{"compound": "Ti2TaCo3Ge3", "space_group": "#38", "method": "DFT (PBE)", "net spin moment [μ_B/atom]": 0.17}